At the DFT (PBEsol) level, the (100) surface of Ni3Si [I4/mmm] (3.5 Å film) shows an electronic DOS in a window of about ±0.2 eV centered on the Fermi energy of 0.917 states/eV per atom.

According to rMS-RPBEl, a neutral Ti vacancy (next to 8 Al and 4 Ti) in Ti3Nb3Al10 [Cmmm] (32-atom cell, from the pure elements) (remark: doubtful: it includes the strain energy of another functional's geometry) has an energy of formation of 1.79 eV.

At the r²SCAN+D4 level, B1 Ga1 N1 P1 (11-20) [P3m1, No. 156] (6.4 Å thick film) shows a calculated VBM–CBM gap of 1.82 eV.

At the DFT (PBEsol) level, ScFe6Ge4 (scandium iron germanide) [R-3m, No. 166] (remark: not the ground state) shows a volume per atom of 12.6 Å³ per atom.

At the DFT (PBEsol) level, a (100) slab of In2TiO3 (indium titanium oxide) [Pnma, No. 62] (17.9 Å thick film) shows an ionization energy of 4.82 eV.

At the CAM-B3LYP level, Ag substituting for Y in Y3ScO6 [R-3] (1 in 12) shows a calculated gap between the highest occupied and lowest unoccupied levels of 5.146 eV.

According to DFT (PBEsol), a Bi dopant on a Ru site in RuSn2 intermetallic [I4/mcm, No. 140] (sublattice concentration 1/8) has a substitutional energy of 2.07 eV.

At the hybrid DFT (HSE06) level, an Au dopant on a Ni site in Ni4AgIn intermetallic [F-43m, No. 216] (sublattice concentration 1/16) (remark: not the ground state; doubtful) shows an electronic DOS in a window of about ±0.4 eV centered on the Fermi energy of 0.622 states/eV per atom.

At the PET-MAD-S 1.6 (machine-learned potential) level, the (100) surface of Pd2Au8Ag [C2/m] (14.0 Å film) shows a surface formation energy of 1.34 J m-2.

According to r²SCAN+SOC, a Pb dopant on a Mg site in CaMg2Ir intermetallic [Cmcm, No. 63] (sublattice concentration 1/16) has an electronic DOS in a window of about ±0.4 eV centered on the Fermi energy of 0.457 states/eV per atom.

At the SCAN+rVV10 level, a P dopant on an As site in chalcopyrite CdSnAs2 (sublattice concentration 1/20) (remark: doubtful: it includes the strain energy of another functional's geometry) shows a substitutional energy of 0.03 eV.

According to DFT (r2SCAN), a (10-10) slab of WB4 (tungsten boride) [P6_3/mmc, No. 194] (5.1 Å thick film) has a work function of 4.51 eV.

At the hybrid DFT (HSE06) level, Co substituting for Cr in WCr4Al [F-43m] (1 in 16) shows an electronic DOS in a window of about ±0.4 eV centered on the Fermi energy of 0.499 states/eV per atom.

At the DFT (PBEsol) level, an Al dopant on a Pd site in Fr2PdF4 (francium palladium fluoride) [P4/mmm, No. 123] (sublattice concentration 1/4) shows a total spin moment per cell of 1 μ_B and a maximum atom-resolved spin moment of 0.267 μ_B.

At the PET-MAD-S 1.6 (machine-learned potential) level, Be2HgZnTe4 (beryllium mercury zinc telluride) [P3m1, No. 156] (remark: without LO-TO splitting) shows an ω_max(Γ) of 473 cm^-1.

At the DFT (PBEsol) level, a neutral Ni-on-Ti antisite defect in G-phase Ti6Ni7Al16 (simulation box of 29 atoms) shows an electronic DOS in a window of about ±0.4 eV centered on the Fermi energy of 0.509 states/eV per atom.

At the r²SCAN+D3(BJ) level, Hf3TiTe8 [R-3m] shows an a-axis length of 7.848 angstrom, a lattice parameter c of 20.81 angstrom, a D_calc of 7.201 g/cm^3, a mean nearest-neighbour (NN) spacing of 2.833 angstrom and an average interlayer spacing of 6.935 angstrom.

According to DFT (LDA), the (100) surface of Co2Cu5 [Immm] (3.7 Å film) has a work function of 4.49 eV.

According to r²SCAN+D3(BJ), a neutral S-on-Pt antisite defect (site 3 of 5) in Pt5 S5 Se3 Te2 [P3m1, No. 156] (simulation box of 45 atoms) has a mean outward relaxation of the nearest neighbours around the defect of 0.087 angstrom and a largest host-atom relaxation distance of 0.209 angstrom.

At the GAM level, Ag7Sn3 intermetallic [C2/m, No. 12] shows an electronic DOS in a window of about ±0.4 eV centered on the Fermi energy of 0.333 states/eV per atom.

According to v2-sregTM, S1 Sb4 Sc5 (110) [I4/mmm, No. 139] (11.4 Å thick film) has an electronic DOS in a window of about ±0.2 eV centered on the Fermi energy of 0.268 states/eV per atom.

At the DFT (r2SCAN) level, C2 Hf2 N1 Zr1 (11-20) [P3m1, No. 156] (4.9 Å thick film) shows a calculated VBM–CBM gap of 0.00 eV.

According to hybrid DFT (HSE06), the (11-20) surface of Si4CGe3 [P3m1] (7.4 Å film) has an electron affinity χ of 4.24 eV.

At the PET-OMat-S (machine-learned potential) level, Au6CuAl2 intermetallic [Fmmm, No. 69] shows a bulk elastic modulus of 122 GPa.

At the MACE-MPA-0 (machine-learned potential) level, VMo6 [C2/m] shows a volume per atom of 15.4 Å³ per atom.

According to DFT (PBEsol), the (11-20) surface of RhNi2Te6 [P-31m] (6.7 Å film) has an electronic DOS in a window of about ±0.2 eV centered on the Fermi energy of 0.775 states/eV per atom.

At the DFT (r2SCAN) level, the (11-20) surface of Pt7Ni2 [P-31m] (7.1 Å film) shows a total magnetic moment per atom of 0.50 μ_B/atom.

At the PBEsol+DMFT level, CsMnCl3 [Pm-3m] shows a max. long-lived d moment (PM state) of 4.844 μ_B and a maximum instantaneous local moment of a d shell of 4.860 μ_B.

According to hybrid DFT (HSE06), a Fe dopant on a Pt site in PtAg3 intermetallic [Pm-3m, No. 221] (sublattice concentration 1/8) (remark: doubtful: the run may have ended in a false, metastable or unconverged electronic or spin state) has an electronic DOS in a window of about ±0.4 eV centered on the Fermi energy of 0.285 states/eV per atom and a DOS spin polarization near E_F of -29.56 %.

At the PET-OMat-S (machine-learned potential) level, Mn substituting for Co (12-fold site) in Co21B6Sn2 [Fm-3m] (1 in 21) shows a substitutional energy of -0.16 eV.

According to DFT (PBEsol), Sr3CaSn2O8 (strontium calcium tin oxide) [Amm2, No. 38] (remark: doubtful) has a hole effective mass m_h* harmonically averaged over directions of 1.300 m₀.

At the DFT (r2SCAN) level, ZrFe4P2 (zirconium iron phosphide) [P4_2/mnm, No. 136] shows an electronic DOS in a window of about ±0.4 eV centered on the Fermi energy of 0.587 states/eV per atom, a DOS spin polarization near E_F of -35.86 % and a maximum atom-resolved spin moment of 2.504 μ_B.